DFT results

Task: estimate the DFT (r2SCAN) result for B2 C1 Ce1 in R-3m.
Answer: average Bader volume per Ce atom 18.0 Å^3, average Bader volume per B atom 7.9 Å^3 and average Bader volume per C atom 13.8 Å^3

Task: estimate the DFT (r2SCAN) result for Co2 Ge3 Mo1 in Pmc21.
Answer: average Bader volume per Mo atom 15.1 Å^3, average Bader volume per Co atom 12.1 Å^3 and average Bader volume per Ge atom 15.3 Å^3

Q: What does DFT (r2SCAN) give for USeS in Pnma?
A: The average Bader volume per U atom is 19.2 Å^3, the average Bader volume per Se atom is 26.5 Å^3 and the average Bader volume per S atom is 21.2 Å^3.

Task: estimate the r2SCAN+rVV10 result for Au1 Na3 Te2 in R-3c.
Answer: average Bader volume per Na atom 10.7 Å^3, average Bader volume per Au atom 39.6 Å^3 and average Bader volume per Te atom 55.4 Å^3

Q: What does DFT (r2SCAN) give for Rh2IrPt9 in P4/mmm?
A: The average Bader volume per Rh atom is 13.4 Å^3, the average Bader volume per Ir atom is 14.9 Å^3 and the average Bader volume per Pt atom is 15.3 Å^3.

Q: What does DFT (r2SCAN) give for Au5 K3 Tl1 in Imma?
A: The average Bader volume per K atom is 20.9 Å^3, the average Bader volume per Au atom is 28.1 Å^3 and the average Bader volume per Tl atom is 33.8 Å^3.

Task: estimate the DFT (r2SCAN) result for Ti4Sn2BN in P-3m1.
Answer: average Bader volume per Ti atom 10.2 Å^3, average Bader volume per Sn atom 26.5 Å^3, average Bader volume per B atom 15.1 Å^3 and average Bader volume per N atom 12.4 Å^3

Q: What does DFT (r2SCAN) give for H1 Pu1 Se1 in P-6m2?
A: The average Bader volume per Pu atom is 19.5 Å^3, the average Bader volume per H atom is 7.1 Å^3 and the average Bader volume per Se atom is 26.8 Å^3.

Q: What does DFT (r2SCAN) give for Gd4Si3S12 in R3c?
A: The average Bader volume per Gd atom is 16.9 Å^3, the average Bader volume per Si atom is 5.5 Å^3 and the average Bader volume per S atom is 26.9 Å^3.

Q: What does r2SCAN+rVV10 give for Ca3 P1 Sb1 in C2/m?
A: The average Bader volume per Ca atom is 15.3 Å^3, the average Bader volume per Sb atom is 54.7 Å^3 and the average Bader volume per P atom is 39.2 Å^3.

Q: What does DFT (r2SCAN) give for Ba1 Ir1 Si1 in Cmce?
A: The average Bader volume per Ba atom is 28.2 Å^3, the average Bader volume per Ir atom is 33.7 Å^3 and the average Bader volume per Si atom is 17.1 Å^3.

Q: What does DFT (r2SCAN) give for Al2 Co1 Ga1 Ir2 Ti3 in Amm2?
A: The average Bader volume per Ti atom is 9.7 Å^3, the average Bader volume per Co atom is 21.1 Å^3, the average Bader volume per Ir atom is 25.6 Å^3, the average Bader volume per Ga atom is 14.6 Å^3 and the average Bader volume per Al atom is 7.5 Å^3.

Task: estimate the r2SCAN+rVV10 result for Cs1 Na1 Pt1 Sb2 in Cmcm.
Answer: average Bader volume per Cs atom 36.9 Å^3, average Bader volume per Na atom 10.9 Å^3, average Bader volume per Pt atom 27.7 Å^3 and average Bader volume per Sb atom 40.4 Å^3

Task: estimate the DFT (r2SCAN) result for Pd4 Zr3 in R-3.
Answer: average Bader volume per Zr atom 13.8 Å^3 and average Bader volume per Pd atom 21.2 Å^3

Q: What does DFT (r2SCAN) give for CrAs2F in C2?
A: The average Bader volume per Cr atom is 11.4 Å^3, the average Bader volume per As atom is 24.4 Å^3 and the average Bader volume per F atom is 12.8 Å^3.

Task: estimate the r2SCAN+U result for As2 Cu1 O7 Zn1 in P21/c.
Answer: average Bader volume per Cu atom 10.4 Å^3, average Bader volume per Zn atom 9.3 Å^3, average Bader volume per As atom 7.5 Å^3 and average Bader volume per O atom 14.0 Å^3

Q: What does DFT (r2SCAN) give for Fe3 Pt2 Rh3 in Pmmm?
A: The average Bader volume per Fe atom is 9.9 Å^3, the average Bader volume per Rh atom is 14.9 Å^3 and the average Bader volume per Pt atom is 17.5 Å^3.

Q: What does DFT (r2SCAN) give for Ba2 Ca1 In2 O6 in I4/mmm?
A: The average Bader volume per Ba atom is 24.0 Å^3, the average Bader volume per Ca atom is 12.0 Å^3, the average Bader volume per In atom is 12.6 Å^3 and the average Bader volume per O atom is 15.1 Å^3.

Q: What does r2SCAN+rVV10 give for LaMnInSe3 in P21/m?
A: The average Bader volume per La atom is 22.0 Å^3, the average Bader volume per Mn atom is 14.0 Å^3, the average Bader volume per In atom is 31.0 Å^3 and the average Bader volume per Se atom is 32.7 Å^3.

Task: estimate the DFT (r2SCAN) result for As2 Cu3 Na3 in R-3m.
Answer: average Bader volume per Na atom 9.9 Å^3, average Bader volume per Cu atom 18.3 Å^3 and average Bader volume per As atom 35.0 Å^3

Q: What does DFT (r2SCAN) give for Ga1 Pt4 Si1 in P4/mmm?
A: The average Bader volume per Pt atom is 19.5 Å^3, the average Bader volume per Ga atom is 9.6 Å^3 and the average Bader volume per Si atom is 7.5 Å^3.

Task: estimate the DFT (r2SCAN) result for Ca4Pd in I41/amd.
Answer: average Bader volume per Ca atom 25.5 Å^3 and average Bader volume per Pd atom 62.4 Å^3

Task: estimate the DFT (r2SCAN) result for B2 Ga3 Ir6 Sn2 in P-62m.
Answer: average Bader volume per Ir atom 18.8 Å^3, average Bader volume per Ga atom 12.3 Å^3, average Bader volume per Sn atom 17.2 Å^3 and average Bader volume per B atom 6.0 Å^3

Q: What does r2SCAN+rVV10 give for C3H11IN2 in P21/c?
A: The average Bader volume per C atom is 8.0 Å^3, the average Bader volume per H atom is 5.6 Å^3, the average Bader volume per N atom is 14.1 Å^3 and the average Bader volume per I atom is 53.0 Å^3.

Task: estimate the DFT (r2SCAN) result for VNi14Zn in P4/mmm.
Answer: average Bader volume per V atom 9.1 Å^3, average Bader volume per Ni atom 10.9 Å^3 and average Bader volume per Zn atom 10.2 Å^3

Task: estimate the DFT (r2SCAN) result for Co1 Ga1 Rh1 Ti1 in F-43m.
Answer: average Bader volume per Ti atom 9.2 Å^3, average Bader volume per Co atom 13.2 Å^3, average Bader volume per Rh atom 18.3 Å^3 and average Bader volume per Ga atom 12.6 Å^3

Task: estimate the DFT (r2SCAN) result for La4 Pd5 Pt2 in P2/m.
Answer: average Bader volume per La atom 20.9 Å^3, average Bader volume per Pd atom 23.0 Å^3 and average Bader volume per Pt atom 24.7 Å^3

Task: estimate the DFT (r2SCAN) result for Mg2IrPd in P4/mmm.
Answer: average Bader volume per Mg atom 5.1 Å^3, average Bader volume per Ir atom 26.4 Å^3 and average Bader volume per Pd atom 24.1 Å^3

Task: estimate the r2SCAN+rVV10 result for Ac1 Br6 Cs2 Rb1 in P21/c.
Answer: average Bader volume per Cs atom 41.1 Å^3, average Bader volume per Rb atom 28.6 Å^3, average Bader volume per Ac atom 25.3 Å^3 and average Bader volume per Br atom 47.0 Å^3

Task: estimate the DFT (r2SCAN) result for As4 Hf1 Ni3 Pd1 Zr2 in Pm.
Answer: average Bader volume per Hf atom 13.8 Å^3, average Bader volume per Zr atom 13.7 Å^3, average Bader volume per Ni atom 13.4 Å^3, average Bader volume per Pd atom 18.0 Å^3 and average Bader volume per As atom 20.8 Å^3

Q: What does r2SCAN+rVV10 give for Cs1 K1 Re1 S4 in P21/m?
A: The average Bader volume per Cs atom is 36.3 Å^3, the average Bader volume per K atom is 20.7 Å^3, the average Bader volume per Re atom is 16.8 Å^3 and the average Bader volume per S atom is 33.1 Å^3.

Task: estimate the r2SCAN+rVV10 result for S2 Se1 Sr3 in P-3m1.
Answer: average Bader volume per Sr atom 19.1 Å^3, average Bader volume per Se atom 39.8 Å^3 and average Bader volume per S atom 36.2 Å^3